ordered Cd0.25Zn0.75S0.5Te0.5 (Cmm2), -2% biaxial strain in the (010) plane; r2SCAN; V/N: 24.7 Å3/atom